First-principles data

According to PET-OMAD-S (machine-learned potential), the (110) facet of GeAlAsSe (space group P4/mmm, no. 123) (5.5 Å thin film) has a surface energy γ of 0.25 J/m².
At the revPBE level, the (110) facet of Hg₂SSe (space group Pmc2₁, no. 26) (11.0 Å thin film) (remark: doubtful: it includes the strain energy of another functional's geometry) shows a surface energy γ of 0.03 J/m².
According to PBE, the (110) surface of rock-salt RbH (space group Fm-3m) (8.4 Å film) (remark: doubtful: it includes the strain energy of another functional's geometry) has a surface energy γ of 0.25 J/m².
According to RPBE, the (100) surface of In2TeS (space group Pmn21) (8.4 Å film) (remark: doubtful: it includes the strain energy of another functional's geometry) has a surface energy γ of -0.14 J/m².
At the PBE level, the (0001) facet of C40 tantalum disilicide (space group P6₄22, no. 181) (11.0 Å thin film) shows a surface energy γ of 2.35 J/m².
At the MACE-MPA-0 (machine-learned potential) level, the (010) facet of Al₆NbTa (space group C2/m, no. 12) (3.8 Å thin film) shows a surface energy γ of 1.99 J/m².
According to PBEsol, the (110) facet of InCd (space group P4/nmm, no. 129) (6.7 Å thin film) has a surface energy γ of 0.54 J/m².
At the PET-OMAD-S (machine-learned potential) level, the (001) facet of CuAl₂ (space group C2/m, no. 12) (9.0 Å thin film) shows a surface energy γ of 0.84 J/m².
At the PET-OMat-S (machine-learned potential) level, the (100) facet of Al₂NiTa (space group I4̄m2, no. 119) (7.6 Å thin film) shows a surface energy γ of 1.75 J/m².
According to PBEsol, the (112̄0) facet of B82-AlZr₂ (space group P6₃/mmc, no. 194) (9.7 Å thin film) has a surface energy γ of 1.84 J/m².
According to PBE, the (001) surface of B20 NiSi (space group P213) (11.2 Å film) (remark: doubtful: it includes the strain energy of another functional's geometry) has a surface energy γ of 0.89 J/m².
According to PET-MAD-S 1.6 (machine-learned potential), the (101̄0) facet of hcp aluminium (space group P6₃/mmc, no. 194) (9.8 Å thin film) has a surface energy γ of 0.96 J/m². In the lab, Al (fcc, Fm-3m) shows a mean surface energy of 1.169 J/m² (polycrystal, ultrasonic measurement).
According to LDA, the (112̄0) facet of gray antimony (Sb) (4.4 Å thin film) (remark: doubtful: it includes the strain energy of another functional's geometry) has a surface energy γ of 0.46 J/m².
According to PBEsol, the (100) facet of Zn₆K₂O₇ (space group P4₂/mnm, no. 136) (10.8 Å thin film) has a surface energy γ of 0.67 J/m².
According to rev-vdW-DF2, the (110) surface of zinc-blende ZnSe (space group F-43m) (17.9 Å film) (remark: doubtful: it includes the strain energy of another functional's geometry) has a surface energy γ of 0.48 J/m². In the lab, it shows a surface energy of 0.6 J/m² ((110) face, fracture energy, fracture experiments).
At the PET-OMAD-S+D3(BJ) (machine-learned potential) level, the (112̄0) facet of AlGa₂P₃ (space group P3m1, no. 156) (5.8 Å thin film) shows a surface energy γ of 1.25 J/m².
At the r2SCAN level, the (112̄0) facet of AlInO₃ (space group R3m, no. 160) (8.1 Å thin film) shows a surface energy γ of 1.47 J/m².
At the PBE level, the (100) surface of rutile VO2 (space group P42/mnm) (4.6 Å film) shows a surface energy γ of 0.58 J/m².
At the PBEsol level, the (010) facet of Ge₂NPO (space group Cc, no. 9) (6.2 Å thin film) shows a surface energy γ of 0.72 J/m².
At the SCC-DFTB (tight binding) level, the (110) surface of β-tin Si (space group I41/amd) (11.8 Å film) shows a surface energy γ of 1.05 J/m². In experiments on Si (Fd-3m), the surface energy is 1.81 J/m² (single crystal, (110) face, double cantilever beam).
At the PBEsol level, the (111) facet of L12 Pt₃Mn (11.2 Å thin film) shows a surface energy γ of 2.01 J/m².
At the PET-MAD-S 1.6 (machine-learned potential) level, the (001) facet of HgGa (space group P2₁3, no. 198) (5.7 Å thin film) shows a surface energy γ of 0.19 J/m².
At the MACE-MPA-0 (machine-learned potential) level, the (010) facet of monoclinic hafnium(IV) oxide (space group P2₁/c, no. 14) (10.4 Å thin film) shows a surface energy γ of 2.38 J/m².
According to PBE, the (100) facet of Ga₃Zr (space group I4/mmm, no. 139) (7.8 Å thin film) has a surface energy γ of 1.45 J/m².
According to PET-MAD-S 1.6 (machine-learned potential), the (001) facet of β-wolfram (5.7 Å thin film) has a surface energy γ of 3.79 J/m². In experiments on W (Im-3m), the mean surface energy is 2.8 J/m² (solid-vapor surface).
At the PBEsol level, the (100) surface of CaPd2As2 (space group I4/mmm) (8.6 Å film) shows a surface energy γ of 0.91 J/m².
At the PBE level, the (10-10) surface of delta′-NbN (space group P63/mmc) (5.2 Å film) shows a surface energy γ of 2.11 J/m².
At the PET-OMAD-S (machine-learned potential) level, the (112̄0) facet of Ga₂NP (space group P3m1, no. 156) (5.3 Å thin film) shows a surface energy γ of 0.69 J/m².
At the PBEsol level, the (001) facet of lacunar spinel GaV₄S₈ (space group F4̄3m, no. 216) (14.4 Å thin film) shows a surface energy γ of 0.38 J/m².
At the PW91 level, the (110) facet of gold (space group Im3̄m, no. 229) (9.3 Å thin film) shows a surface energy γ of 1.12 J/m². When Au (Fm-3m) is measured, the mean surface energy is 1.35 J/m².
At the PBE level, the (100) surface of beta-Ga2O3 (space group C2/m) (17.9 Å film) (remark: doubtful: it includes the strain energy of another functional's geometry) shows a surface energy γ of 0.43 J/m².
At the PBE+rVV10L level, the (110) surface of rock-salt NaCl (space group Fm-3m) (14.1 Å film) (remark: doubtful: it includes the strain energy of another functional's geometry) shows a surface energy γ of 0.41 J/m². As measured, NaCl (Fm-3m) has a surface energy of 0.3 J/m² (in air, splitting).